formula, symmetry, theory, remark, result
Tl2InBr3, "Cmcm, no. 63", r2SCAN+rVV10, -, modulus of rigidity (G) 9 GPa; modulus of elasticity in tension 23 GPa
HgGaI4, "P-1, no. 2", optB86b-vdW, -, mean atomic volume 38.1 A^3/atom
RbCa(O2)3, Pm-3, r2SCAN meta-GGA, the magnetic order is undecided, magnetic moment per atom 0.00 Bohr magnetons per atom
NiHfTa2O8, "Cm, no. 8", DFT (PBE), -, magnetic moment per atom 0.00 Bohr magnetons per atom